First-principles data

* PdTeBr2 in P-1: r2SCAN+rVV10 conduction-band effective mass 0.61 m0
* AsTe4I in P3m1: r2SCAN+rVV10 conduction-band effective mass 0.25 m0
* spinel CdAl2O4: DFT-r2SCAN conduction-band effective mass 0.34 m0
* rhombohedral SbI3: r2SCAN+rVV10 conduction-band effective mass 1.00 m0